Q: What does r²SCAN+rVV10 give for a 6-atom Nb cluster on TiN(111), with a full layer of NH in the places of the next N (lowest heaped or upright form) (remark: an idealized termination)?
A: The shortest Nb-Nb distance within the cluster is 2.40 Å, the shortest distance to a surface N atom is 2.07 Å, the net Bader charge on the cluster is 2.57 e, the net Hirshfeld spin moment on the cluster is 0.0 μB and the adhesion energy against the free cluster frozen in this shape (positive if bound) is 8.82 eV.

Q: What does DFT-r2SCAN give for Br on O's site in monoclinic HfO2 [P21/c] (charge -1, on the O site with 3 Hf at 2.04 to 2.14 Å, atom: O with 3 Hf at 2.01 to 2.20 Å and 1 Br at 2.60 Å, 2.6 Å from the defect)?
A: The Bader charge of O (ground state) is -1.29 e and the change in the Bader charge of O (from the perfect crystal) is 0.00 e.